First-principles data

[r²SCAN+rVV10] atomic H adsorbed on bare Si(111), with adatoms and rest atoms (2×2), coverage 0.65 per nm² (remark: the gap nearly closes, so it's sensitive to the cell and method): shortest bond from adsorbate H to surface Si = 1.49 Å